Relaxed structures from a DFT study of Si at the coincidence interface of Cu(111) with Al-terminated wurtzite AlN(0001)

They can include metastable forms and reference structures, such as a clean host or a free molecule. Learned potentials proposed many of the starting structures, and made any amorphous part.

A periodic cell (Al36Cu90N36Si), relaxed in r2SCAN with the first 31 atoms held:
163
Lattice="8.849 2.1896 0 -6.3207 6.5687 0 0 0 24.834" pbc="T T T"
Al -0.415 1.695 21.163
Al 2.532 2.424 21.188
Al 5.483 3.158 21.188
Al -2.521 3.887 21.188
Al 0.422 4.62 21.188
Al 3.372 5.347 21.188
Al -4.635 6.074 21.163
Al -1.684 6.802 21.188
Al 1.267 7.54 21.163
N 2.532 8.752 21.696
N -2.098 2.185 21.773
N 0.848 2.913 21.769
N 1.684 5.836 21.773
N 4.638 6.561 21.769
N -3.369 7.286 21.773
N -0.419 8.024 21.769
N 3.796 3.643 21.854
N -1.261 5.103 21.875
Cu 6.308 2.039 23.657
Cu -1.423 2.164 23.677
Cu 3.806 2.225 23.672
Cu 1.15 2.269 23.657
Cu 2.563 4.343 23.672
Cu 5.019 4.361 23.672
Cu 1.365 6.432 23.677
Cu 3.929 6.621 23.657
Cu -3.725 6.712 23.677
Cu 2.532 8.752 23.653
Cu -0.07 4.348 23.751
Cu -2.51 4.449 23.751
Cu -1.202 6.512 23.751
Cu 5.042 1.443 0.901
Cu -0.019 1.452 0.857
Cu 2.5 1.486 0.885
Cu -1.272 3.618 0.936
Cu 3.796 3.641 0.907
Cu 6.309 3.597 0.884
Cu 1.269 3.66 0.9
Cu -5.043 5.849 0.857
Cu 0.028 5.832 0.937
Cu 2.577 5.839 0.883
Cu 5.076 5.819 0.9
Cu -2.54 5.852 0.936
Cu 1.278 8.001 0.857
Cu 2.53 7.287 2.949
Cu 1.262 0.714 2.951
Cu -2.529 2.897 2.974
Cu 0.005 2.902 2.97
Cu 2.528 2.907 2.968
Cu 5.057 2.903 2.968
Cu 7.589 2.903 2.95
Cu -3.795 5.093 2.97
Cu -1.263 5.095 2.98
Cu 1.274 5.097 2.974
Cu 3.797 5.096 2.967
Cu -2.532 7.291 2.976
Cu 0.001 7.289 2.97
Cu -1.267 2.174 5.027
Cu 1.265 2.167 5.023
Cu 3.793 2.174 5.029
Cu 6.322 2.175 5.024
Cu -2.53 4.361 5.039
Cu 0 4.359 5.038
Cu 2.53 4.358 5.028
Cu 5.052 4.36 5.028
Cu 1.262 6.546 5.027
Cu -3.789 6.551 5.028
Cu -1.263 6.551 5.04
Cu 3.786 6.551 5.023
Cu 2.527 8.74 5.018
Cu -0.005 1.444 7.079
Cu 2.538 1.433 7.091
Cu 5.056 1.454 7.088
Cu -1.269 3.633 7.111
Cu 1.278 3.615 7.087
Cu 3.79 3.626 7.092
Cu 6.315 3.638 7.09
Cu -5.052 5.816 7.08
Cu -2.523 5.814 7.113
Cu -0.007 5.809 7.111
Cu 2.518 5.808 7.089
Cu 5.037 5.809 7.088
Cu 1.258 8.001 7.078
Cu 1.27 0.711 9.115
Cu 7.575 2.899 9.114
Cu 2.525 7.264 9.112
Cu -2.526 2.91 9.179
Cu -0.001 2.913 9.16
Cu 2.539 2.892 9.152
Cu 5.048 2.909 9.151
Cu -3.78 5.075 9.162
Si -1.267 5.085 9.212
Cu 1.247 5.08 9.177
Cu 3.78 5.075 9.152
Cu -2.521 7.264 9.181
Cu -0.021 7.266 9.159
Cu 2.525 8.73 11.118
Cu -1.244 2.144 11.234
Cu 1.273 2.146 11.201
Cu 6.327 2.182 11.197
Cu -3.822 6.532 11.239
Cu 3.769 6.542 11.199
Cu 1.266 6.569 11.23
Cu 3.802 2.16 11.285
Cu 2.516 4.345 11.282
Cu -2.533 4.351 11.32
Cu 0 4.351 11.316
Cu 5.053 4.367 11.28
Cu -1.266 6.549 11.317
Al 2.966 0.742 13.603
Al 0.834 2.92 13.593
Al 3.795 3.642 13.576
Al -4.198 4.381 13.594
Al 6.723 4.375 13.604
Al -1.261 5.102 13.595
Al 1.698 5.812 13.604
Al -0.419 8.007 13.594
Al 2.531 8.753 13.611
N -0.429 1.699 14.242
N 2.525 2.436 14.248
N 5.476 3.146 14.247
N 3.386 5.347 14.246
N -4.625 6.085 14.242
N 1.27 7.525 14.242
N -2.525 3.889 14.258
N 0.422 4.615 14.258
N -1.681 6.802 14.258
Al 5.479 3.155 16.15
Al 3.377 5.345 16.15
Al -0.422 1.699 16.152
Al 2.531 2.429 16.15
Al -2.527 3.888 16.156
Al 0.423 4.614 16.156
Al -4.629 6.078 16.151
Al -1.68 6.805 16.156
Al 1.267 7.531 16.151
N 0.846 2.912 16.768
N 3.795 3.643 16.765
N 6.74 4.374 16.765
N -1.261 5.102 16.77
N 1.69 5.828 16.765
N 4.637 6.562 16.767
N -3.365 7.296 16.766
N -0.418 8.023 16.767
N 2.531 8.752 16.755
Al 0.848 2.914 18.669
Al 3.796 3.643 18.661
Al 6.743 4.376 18.667
Al -1.261 5.103 18.665
Al 1.687 5.83 18.667
Al 4.638 6.56 18.668
Al -3.365 7.293 18.667
Al -0.42 8.024 18.669
Al 2.531 8.752 18.661
N -0.419 1.701 19.26
N 2.538 2.429 19.285
N 5.476 3.161 19.285
N -2.522 3.891 19.287
N 0.419 4.616 19.287
N 3.374 5.34 19.285
N -4.628 6.075 19.26
N -1.68 6.801 19.287
N 1.265 7.533 19.259

A periodic cell (Al36Cu90N36Si), relaxed in r2SCAN with the first 31 atoms held:
163
Lattice="8.849 2.1896 0 -6.3207 6.5687 0 0 0 24.834" pbc="T T T"
Al -0.415 1.695 21.163
Al 2.532 2.424 21.188
Al 5.483 3.158 21.188
Al -2.521 3.887 21.188
Al 0.422 4.62 21.188
Al 3.372 5.347 21.188
Al -4.635 6.074 21.163
Al -1.684 6.802 21.188
Al 1.267 7.54 21.163
N 2.532 8.752 21.696
N -2.098 2.185 21.773
N 0.848 2.913 21.769
N 1.684 5.836 21.773
N 4.638 6.561 21.769
N -3.369 7.286 21.773
N -0.419 8.024 21.769
N 3.796 3.643 21.854
N -1.261 5.103 21.875
Cu 6.308 2.039 23.657
Cu -1.423 2.164 23.677
Cu 3.806 2.225 23.672
Cu 1.15 2.269 23.657
Cu 2.563 4.343 23.672
Cu 5.019 4.361 23.672
Cu 1.365 6.432 23.677
Cu 3.929 6.621 23.657
Cu -3.725 6.712 23.677
Cu 2.532 8.752 23.653
Cu -0.07 4.348 23.751
Cu -2.51 4.449 23.751
Cu -1.202 6.512 23.751
Cu 5.041 1.443 0.902
Cu -0.019 1.452 0.857
Cu 2.5 1.487 0.884
Cu -1.272 3.619 0.938
Cu 3.795 3.64 0.906
Cu 6.308 3.597 0.884
Cu 1.268 3.66 0.903
Cu 0.027 5.832 0.937
Cu 2.576 5.838 0.882
Cu 5.074 5.818 0.901
Cu -5.043 5.85 0.856
Cu -2.54 5.851 0.938
Cu 1.277 8 0.856
Cu 7.587 2.901 2.949
Cu 2.53 7.285 2.947
Cu 1.262 0.713 2.951
Cu -2.532 2.896 2.975
Cu 0.004 2.9 2.971
Cu 2.529 2.907 2.971
Cu 5.056 2.901 2.969
Cu -3.797 5.089 2.969
Cu -1.263 5.094 2.985
Cu 1.272 5.096 2.975
Cu 3.794 5.093 2.967
Cu -2.537 7.289 2.978
Cu 0 7.29 2.97
Cu -1.271 2.171 5.027
Cu 1.267 2.166 5.021
Cu 3.793 2.17 5.032
Cu 6.319 2.172 5.029
Cu -2.53 4.36 5.041
Cu -0.003 4.356 5.042
Cu 2.522 4.359 5.033
Cu 5.047 4.359 5.027
Cu -3.796 6.544 5.031
Cu -1.269 6.549 5.041
Cu 1.257 6.547 5.027
Cu 3.786 6.545 5.022
Cu 2.525 8.738 5.011
Cu 2.532 1.43 7.087
Cu 5.055 1.437 7.101
Cu -0.003 1.453 7.067
Cu -1.272 3.626 7.12
Cu 1.264 3.623 7.099
Cu 3.783 3.625 7.088
Cu 6.309 3.625 7.088
Cu -5.067 5.804 7.083
Cu -2.535 5.813 7.121
Cu -0.024 5.801 7.105
Cu 2.517 5.812 7.094
Cu 5.063 5.803 7.09
Cu 1.261 7.999 7.083
Cu 1.268 0.691 9.116
Cu 5.039 2.907 9.149
Cu 7.577 2.901 9.113
Si 2.511 7.256 9.114
Cu -2.54 2.891 9.177
Cu 0.006 2.9 9.162
Cu 2.53 2.886 9.15
Cu -3.807 5.066 9.165
Cu -1.274 5.083 9.221
Cu 1.257 5.078 9.171
Cu 3.771 5.075 9.152
Cu -2.526 7.274 9.175
Cu -0.006 7.279 9.162
Cu 2.52 8.724 11.113
Cu 1.265 2.131 11.203
Cu -1.243 2.158 11.218
Cu 6.315 2.194 11.215
Cu -3.791 6.522 11.236
Cu 3.755 6.54 11.202
Cu 1.244 6.551 11.213
Cu 3.793 2.156 11.281
Cu -2.544 4.335 11.331
Cu 0 4.349 11.325
Cu 2.507 4.325 11.298
Cu 5.046 4.364 11.277
Cu -1.268 6.551 11.322
Al 2.967 0.743 13.603
Al 0.836 2.917 13.593
Al 3.797 3.641 13.581
Al -4.204 4.383 13.592
Al 6.724 4.376 13.596
Al -1.26 5.103 13.598
Al 1.701 5.816 13.594
Al -0.414 8.008 13.603
Al 2.532 8.753 13.607
N -0.43 1.7 14.241
N 5.479 3.147 14.248
N 3.386 5.346 14.247
N -4.624 6.087 14.243
N 1.274 7.525 14.246
N 2.527 2.435 14.251
N -2.526 3.891 14.251
N 0.424 4.615 14.251
N -1.678 6.803 14.257
Al -0.422 1.699 16.15
Al 3.377 5.345 16.149
Al 2.532 2.429 16.152
Al 5.481 3.156 16.151
Al -2.527 3.889 16.153
Al 0.425 4.614 16.153
Al -4.628 6.079 16.151
Al -1.679 6.806 16.157
Al 1.269 7.531 16.152
N 0.847 2.913 16.766
N 3.797 3.643 16.765
N 6.741 4.375 16.765
N -1.26 5.102 16.768
N 1.69 5.827 16.766
N 4.638 6.563 16.766
N -3.363 7.296 16.766
N -0.417 8.023 16.767
N 2.532 8.753 16.756
Al -2.105 2.187 18.667
Al 0.848 2.914 18.668
Al 3.796 3.643 18.661
Al -1.26 5.103 18.663
Al 1.688 5.83 18.667
Al 4.638 6.561 18.668
Al -3.364 7.293 18.668
Al -0.419 8.024 18.669
Al 2.532 8.753 18.661
N -0.419 1.701 19.26
N 2.538 2.429 19.285
N 5.476 3.161 19.285
N -2.522 3.892 19.286
N 0.419 4.617 19.287
N 3.374 5.34 19.285
N -4.628 6.075 19.26
N -1.679 6.801 19.286
N 1.265 7.533 19.26

A periodic cell (Al36Cu91N36Si), relaxed in r2SCAN with the first 31 atoms held:
164
Lattice="8.849 2.1896 0 -6.3207 6.5687 0 0 0 24.834" pbc="T T T"
Al -0.415 1.695 21.163
Al 2.532 2.424 21.188
Al 5.483 3.158 21.188
Al -2.521 3.887 21.188
Al 0.422 4.62 21.188
Al 3.372 5.347 21.188
Al -4.635 6.074 21.163
Al -1.684 6.802 21.188
Al 1.267 7.54 21.163
N 2.532 8.752 21.696
N -2.098 2.185 21.773
N 0.848 2.913 21.769
N 1.684 5.836 21.773
N 4.638 6.561 21.769
N -3.369 7.286 21.773
N -0.419 8.024 21.769
N 3.796 3.643 21.854
N -1.261 5.103 21.875
Cu 6.308 2.039 23.657
Cu -1.423 2.164 23.677
Cu 3.806 2.225 23.672
Cu 1.15 2.269 23.657
Cu 2.563 4.343 23.672
Cu 5.019 4.361 23.672
Cu 1.365 6.432 23.677
Cu 3.929 6.621 23.657
Cu -3.725 6.712 23.677
Cu 2.532 8.752 23.653
Cu -0.07 4.348 23.751
Cu -2.51 4.449 23.751
Cu -1.202 6.512 23.751
Cu 0.005 1.458 0.843
Cu -5.019 5.855 0.846
Cu 1.301 8.004 0.842
Cu 5.063 1.447 0.886
Cu 2.523 1.494 0.869
Cu -1.25 3.621 0.927
Cu 3.816 3.646 0.892
Cu 6.33 3.598 0.87
Cu 1.292 3.666 0.89
Cu 0.05 5.837 0.924
Cu 2.6 5.843 0.87
Cu 5.097 5.82 0.889
Cu -2.515 5.853 0.925
Cu 1.309 0.725 2.921
Cu 2.573 2.917 2.945
Cu 5.097 2.911 2.934
Cu 7.638 2.915 2.913
Cu -3.751 5.093 2.946
Cu 3.836 5.101 2.944
Cu -2.489 7.296 2.944
Cu 0.046 7.298 2.939
Cu 2.574 7.295 2.924
Cu -2.487 2.9 2.95
Cu 0.052 2.913 2.95
Cu -1.218 5.098 2.963
Cu 1.315 5.105 2.954
Cu -1.197 2.193 4.992
Cu 1.336 2.188 4.989
Cu 3.861 2.18 4.983
Cu 6.398 2.202 4.956
Cu -2.463 4.362 5.006
Cu 0.063 4.372 5.029
Cu 2.584 4.369 5.001
Cu 5.11 4.37 4.988
Cu -6.251 6.57 4.965
Cu -3.725 6.558 4.978
Cu -1.191 6.561 4.993
Cu 1.321 6.562 4.993
Cu 3.845 6.559 4.984
Cu 2.612 1.445 7.026
Cu 0.095 1.466 7.025
Cu 5.191 1.478 6.989
Cu 3.858 3.62 7.037
Cu 6.391 3.669 7.025
Cu -4.972 5.828 7.015
Cu -2.43 5.819 7.029
Cu 2.594 5.821 7.045
Cu 5.121 5.819 7.035
Cu 1.355 8.03 7.008
Cu -1.184 3.643 7.112
Cu 1.345 3.633 7.082
Cu 0.079 5.828 7.097
Cu -2.32 7.349 8.95
Cu 7.647 2.976 9
Cu -3.667 5.074 9.042
Cu 1.387 0.689 9.09
Cu -2.464 2.933 9.146
Cu 2.628 2.866 9.133
Cu 5.149 2.939 9.088
Cu 3.863 5.05 9.07
Cu 1.363 5.076 9.149
Cu 0.132 7.304 9.111
Cu 2.638 7.276 9.056
Cu 0.114 2.922 9.161
Cu -1.167 5.119 9.221
Si 8.661 2.226 10.906
Cu -3.222 6.588 10.905
Cu 3.967 6.402 11.059
Cu 1.387 2.012 11.232
Cu -1.168 2.203 11.214
Cu 6.378 2.2 11.182
Cu 1.495 6.528 11.184
Cu 3.95 2.198 11.263
Cu -2.381 4.344 11.326
Cu 2.627 4.279 11.251
Cu 5.178 4.348 11.276
Cu -0.916 6.535 11.335
Cu 0.17 4.309 11.351
Cu -4.895 6.176 12.264
Al 2.984 0.778 13.634
Al 0.809 2.904 13.588
Al 3.77 3.632 13.568
Al 6.692 4.382 13.581
Al -1.274 5.094 13.598
Al 1.654 5.793 13.593
Al 4.626 6.49 13.637
Al -0.457 8.007 13.579
Al 8.736 2.197 13.902
N -0.48 1.735 14.302
N 2.499 2.438 14.275
N 5.455 3.145 14.257
N -2.544 3.887 14.274
N 0.396 4.596 14.272
N 3.338 5.324 14.268
N -4.647 6.072 14.286
N -1.699 6.793 14.272
N 1.199 7.486 14.299
Al -0.455 1.725 16.201
Al 2.51 2.43 16.168
Al 5.457 3.153 16.157
Al -2.545 3.884 16.169
Al 0.403 4.605 16.164
Al 3.348 5.332 16.164
Al -4.64 6.069 16.198
Al -1.699 6.8 16.168
Al 1.219 7.505 16.2
N 2.502 8.749 16.742
N 5.869 1.454 16.791
N 0.831 2.913 16.792
N 3.777 3.637 16.78
N 6.707 4.375 16.792
N -1.28 5.098 16.779
N 1.668 5.813 16.789
N 4.615 6.552 16.776
N -3.383 7.293 16.777
Al 5.883 1.455 18.684
Al 0.839 2.915 18.686
Al 3.785 3.64 18.671
Al 6.725 4.375 18.684
Al -1.272 5.101 18.673
Al 1.675 5.823 18.683
Al 4.626 6.554 18.679
Al -3.374 7.292 18.678
Al 2.516 8.75 18.668
N -0.432 1.698 19.258
N 2.528 2.427 19.289
N 5.463 3.159 19.293
N -2.534 3.892 19.291
N 0.406 4.614 19.294
N 3.363 5.336 19.289
N -4.642 6.073 19.253
N -1.692 6.797 19.291
N 1.253 7.531 19.257

A slab (Al36Cu90N36Si), relaxed in r2SCAN with the first 31 atoms held:
163
Lattice="8.849 2.1896 0 -6.3207 6.5687 0 0 0 35.53" pbc="T T F"
Al -0.415 1.694 14.159
Al 2.531 2.423 14.184
Al 5.483 3.157 14.184
Al -2.521 3.886 14.184
Al 0.422 4.619 14.184
Al 3.371 5.346 14.184
Al -4.636 6.073 14.159
Al -1.685 6.801 14.184
Al 1.267 7.539 14.159
N 2.531 8.751 14.692
N -2.099 2.185 14.769
N 0.847 2.913 14.765
N 3.795 3.642 14.85
N 1.684 5.836 14.769
N 4.637 6.56 14.765
N -3.369 7.286 14.769
N -0.42 8.023 14.765
N -1.261 5.102 14.871
Cu 2.531 8.751 16.649
Cu 6.308 2.038 16.653
Cu -1.423 2.163 16.673
Cu 3.805 2.225 16.668
Cu 1.149 2.268 16.653
Cu -0.071 4.347 16.747
Cu 2.562 4.343 16.668
Cu -2.511 4.448 16.747
Cu 5.018 4.36 16.668
Cu 1.365 6.431 16.673
Cu -1.203 6.511 16.747
Cu 3.928 6.621 16.653
Cu -3.726 6.712 16.673
Al 0.844 2.911 6.503
Al 3.795 3.643 6.501
Al -1.261 5.102 6.5
Al 4.637 6.563 6.503
Al -0.417 8.021 6.503
Al 2.531 8.751 6.512
Al 6.747 4.372 6.876
Al 1.688 5.833 6.878
Al -3.37 7.29 6.875
N -0.397 1.691 7.236
N 2.526 2.446 7.228
N 5.466 3.141 7.228
N -2.531 3.906 7.229
N 0.409 4.601 7.229
N 3.394 5.339 7.23
N -4.647 6.059 7.236
N -1.662 6.799 7.228
N 1.261 7.556 7.237
Al -0.396 1.69 9.165
Al 2.526 2.448 9.156
Al 5.464 3.14 9.156
Al -2.532 3.908 9.156
Al 0.408 4.598 9.156
Al 3.396 5.338 9.157
Al -4.649 6.058 9.165
Al -1.66 6.799 9.155
Al 1.26 7.558 9.166
N 6.742 4.373 9.715
N 1.688 5.829 9.716
N -3.366 7.293 9.715
N 0.849 2.914 9.765
N 3.795 3.642 9.761
N -1.261 5.102 9.761
N 4.638 6.558 9.766
N -0.422 8.023 9.765
N 2.531 8.751 9.763
Al 0.849 2.914 11.678
Al 3.795 3.642 11.669
Al 6.743 4.375 11.658
Al -1.261 5.102 11.669
Al 1.686 5.829 11.658
Al 4.638 6.558 11.679
Al -3.365 7.291 11.658
Al -0.422 8.023 11.678
Al 2.531 8.751 11.676
N -0.423 1.702 12.238
N -4.625 6.076 12.238
N 1.264 7.528 12.237
N 2.539 2.424 12.262
N 5.478 3.163 12.262
N -2.521 3.887 12.264
N 0.421 4.618 12.264
N 3.369 5.339 12.262
N -1.684 6.801 12.264
Cu 5.039 1.443 18.73
Cu -0.021 1.451 18.685
Cu 2.5 1.489 18.713
Cu 3.795 3.64 18.735
Cu 6.305 3.594 18.713
Cu 1.27 3.661 18.73
Cu -5.042 5.849 18.686
Cu 2.58 5.837 18.713
Cu 5.075 5.816 18.73
Cu 1.277 7.998 18.685
Cu -1.273 3.618 18.767
Cu 0.028 5.831 18.766
Cu -2.54 5.851 18.767
Cu 1.263 0.716 20.78
Cu -2.53 2.894 20.806
Cu 0.007 2.901 20.799
Cu 2.531 2.909 20.804
Cu 5.054 2.903 20.803
Cu 7.587 2.9 20.778
Cu -3.794 5.09 20.799
Cu -1.261 5.093 20.815
Cu 1.277 5.094 20.806
Cu 3.798 5.091 20.803
Cu -2.533 7.292 20.807
Cu 0 7.288 20.798
Cu 2.532 7.284 20.778
Cu 2.526 8.738 22.838
Cu -1.266 2.169 22.853
Cu 1.268 2.167 22.855
Cu 3.791 2.171 22.875
Cu 6.316 2.173 22.855
Cu -2.533 4.356 22.869
Cu 0.002 4.355 22.869
Cu 2.53 4.356 22.873
Cu 5.052 4.357 22.873
Cu -3.793 6.547 22.854
Cu 1.262 6.547 22.853
Cu 3.788 6.544 22.854
Cu -1.265 6.55 22.871
Cu -0.003 1.44 24.903
Cu 2.524 1.434 24.931
Cu 5.054 1.44 24.935
Cu -1.27 3.625 24.932
Cu 1.263 3.623 24.935
Cu 3.79 3.626 24.949
Cu 6.319 3.629 24.931
Cu -5.059 5.814 24.903
Cu -2.532 5.819 24.931
Cu -0.001 5.813 24.931
Cu 2.522 5.816 24.931
Cu 5.048 5.816 24.935
Cu 1.257 8.005 24.903
Cu 1.246 0.694 26.968
Cu -2.531 2.885 26.997
Cu -0.006 2.899 26.981
Cu 2.518 2.882 27
Cu 5.062 2.892 27
Cu 7.592 2.885 26.968
Cu -3.794 5.078 26.981
Cu -1.27 5.083 26.989
Cu 1.262 5.088 26.997
Cu 3.78 5.088 26.999
Cu -2.544 7.271 26.998
Cu -0.012 7.268 26.981
Cu 2.521 7.285 26.967
Cu -1.25 2.134 29.043
Cu 1.244 2.13 29.047
Cu 3.799 2.158 29.03
Cu 6.346 2.162 29.046
Cu -2.529 4.338 29.025
Cu 2.514 4.338 29.029
Cu 0 4.358 29.024
Cu 5.044 4.36 29.03
Cu -3.832 6.533 29.044
Cu -1.283 6.539 29.026
Cu 1.269 6.568 29.043
Cu 3.768 6.563 29.046
Si 2.522 8.727 29.048

A slab (Al36Cu91N36Si, net moment 0.2 μB), relaxed in r2SCAN with the first 31 atoms held:
164
Lattice="8.849 2.1896 0 -6.3207 6.5687 0 0 0 35.53" pbc="T T F"
Al -0.415 1.694 14.159
Al 2.531 2.423 14.184
Al 5.483 3.157 14.184
Al -2.521 3.886 14.184
Al 0.422 4.619 14.184
Al 3.371 5.346 14.184
Al -4.636 6.073 14.159
Al -1.685 6.801 14.184
Al 1.267 7.539 14.159
N 2.531 8.751 14.692
N -2.099 2.185 14.769
N 0.847 2.913 14.765
N 3.795 3.642 14.85
N 1.684 5.836 14.769
N 4.637 6.56 14.765
N -3.369 7.286 14.769
N -0.42 8.023 14.765
N -1.261 5.102 14.871
Cu 2.531 8.751 16.649
Cu 6.308 2.038 16.653
Cu -1.423 2.163 16.673
Cu 3.805 2.225 16.668
Cu 1.149 2.268 16.653
Cu -0.071 4.347 16.747
Cu 2.562 4.343 16.668
Cu -2.511 4.448 16.747
Cu 5.018 4.36 16.668
Cu 1.365 6.431 16.673
Cu -1.203 6.511 16.747
Cu 3.928 6.621 16.653
Cu -3.726 6.712 16.673
Si 4.26 1.973 4.468
Al 3.092 0.858 6.429
Al 5.737 1.483 6.425
Al 3.82 3.473 6.421
Al -1.243 5.124 6.546
Al 0.864 2.933 6.551
Al 6.721 4.35 6.816
Al 0.003 0.008 6.938
Al -4.197 4.374 6.907
Al 1.655 5.803 6.867
N 3.381 5.3 7.121
N -4.583 6.122 7.118
N 1.218 7.544 7.13
N -0.419 1.726 7.234
N -2.5 3.887 7.229
N 2.479 2.438 7.295
N 5.488 3.163 7.319
N 0.397 4.593 7.28
N -1.673 6.755 7.297
Al 2.527 2.428 9.146
Al 3.378 5.296 9.132
Al -4.585 6.116 9.143
Al -1.681 6.803 9.147
Al 1.214 7.539 9.143
Al -0.411 1.734 9.2
Al 5.467 3.144 9.18
Al -2.494 3.893 9.19
Al 0.403 4.595 9.187
N 1.694 5.834 9.688
N 4.632 6.562 9.663
N 2.535 8.746 9.65
N 2.964 0.735 9.773
N 0.851 2.917 9.792
N 3.79 3.638 9.774
N 6.743 4.376 9.762
N -1.261 5.105 9.789
N -0.428 8.019 9.779
Al 2.532 8.748 11.649
Al 0.854 2.914 11.693
Al 3.793 3.639 11.673
Al 6.741 4.374 11.684
Al -1.261 5.107 11.684
Al 1.688 5.83 11.655
Al 4.634 6.559 11.653
Al -3.36 7.296 11.678
Al -0.426 8.021 11.684
N -0.418 1.691 12.226
N 3.372 5.345 12.242
N -4.632 6.07 12.212
N 1.27 7.532 12.217
N 2.54 2.427 12.274
N 5.475 3.161 12.265
N -2.532 3.892 12.254
N 0.425 4.622 12.262
N -1.681 6.801 12.276
Cu 5.039 1.444 18.731
Cu -0.021 1.451 18.685
Cu 2.499 1.49 18.713
Cu 3.795 3.642 18.737
Cu 6.307 3.593 18.712
Cu 1.27 3.663 18.73
Cu 2.581 5.84 18.712
Cu 5.077 5.817 18.73
Cu -5.042 5.851 18.685
Cu 1.279 7.999 18.685
Cu -1.273 3.618 18.765
Cu 0.029 5.833 18.765
Cu -2.54 5.853 18.765
Cu 1.261 0.717 20.781
Cu -2.53 2.894 20.805
Cu 0.006 2.902 20.798
Cu 2.528 2.91 20.802
Cu 5.055 2.904 20.802
Cu 7.587 2.901 20.78
Cu -3.796 5.093 20.798
Cu -1.262 5.095 20.809
Cu 1.277 5.099 20.805
Cu 3.797 5.096 20.802
Cu -2.536 7.293 20.806
Cu 0.001 7.291 20.797
Cu 2.532 7.289 20.78
Cu 2.525 8.741 22.848
Cu -1.266 2.17 22.856
Cu 1.263 2.17 22.857
Cu 3.789 2.173 22.867
Cu 6.318 2.174 22.858
Cu -2.532 4.36 22.862
Cu 0 4.361 22.862
Cu 2.527 4.361 22.867
Cu 5.052 4.361 22.867
Cu -3.798 6.551 22.857
Cu -1.268 6.553 22.863
Cu 1.262 6.554 22.857
Cu 3.787 6.552 22.858
Cu -0.006 1.444 24.921
Cu 2.522 1.443 24.925
Cu 5.051 1.445 24.925
Cu -1.27 3.633 24.923
Cu 1.258 3.632 24.926
Cu 3.786 3.634 24.932
Cu 6.315 3.635 24.925
Cu -5.064 5.824 24.921
Cu -2.536 5.823 24.923
Cu -0.006 5.824 24.923
Cu 2.521 5.824 24.925
Cu 5.049 5.824 24.926
Cu 1.258 8.014 24.92
Cu 1.254 0.708 26.981
Cu -2.538 2.898 26.982
Cu -0.009 2.898 26.981
Cu 2.519 2.897 26.984
Cu 5.048 2.898 26.984
Cu 7.576 2.898 26.981
Cu -3.804 5.088 26.981
Cu -1.274 5.088 26.979
Cu 1.254 5.087 26.981
Cu 3.782 5.088 26.984
Cu -2.538 7.277 26.982
Cu -0.009 7.277 26.981
Cu 2.518 7.277 26.981
Cu -1.273 2.167 29.023
Cu 1.255 2.166 29.024
Cu 3.784 2.167 29.024
Cu 6.313 2.167 29.024
Cu -2.538 4.357 29.022
Cu -0.01 4.356 29.022
Cu 2.519 4.356 29.024
Cu 5.048 4.357 29.024
Cu -3.801 6.546 29.023
Cu -1.273 6.546 29.022
Cu 1.255 6.546 29.023
Cu 3.783 6.546 29.024
Cu 2.52 8.735 29.024
